At the HISS level, C on O's site with added F near the interface of amorphous Al2O3 on amorphous InGaZnO4 (1.2 Å into the amorphous InGaZnO4 from interface 1) (remark: one site in one model; a metastable level in HSE06; the glass itself may hold the carrier; includes a wider rearrangement of the stack; the same calculation in HSE06 missed its lab check) shows an E_t − E_v (+2/+1), a-InGaZnO4 of 3.32 eV.

According to HISS, a near-interface O vacancy with incorporated NH in model 2 of the a-SiO2/a-InGaZnO4 stack (within non-crystalline InGaZnO4, 1.2 Å from interface no. 1) (remark: one site in one model; the same calculation in HSE06 missed its lab check) has an E_t − E_v (+1/0), a-InGaZnO4 of 1.05 eV.

At the HISS level, O-vacancy defect near the interface of an amorphous HfO2 film on amorphous InGaZnO4 (distance to interface 2 = 5.2 Å, in a-InGaZnO4, nearest neighbors 1 × Ga, 2 × In) (remark: one site in one model; a metastable level in HSE06; includes a wider rearrangement of the stack; not converged with the cell's size; the same calculation in HSE06 missed its lab check) shows an E_t − E_v (+1/0), a-InGaZnO4 of 2.37 eV.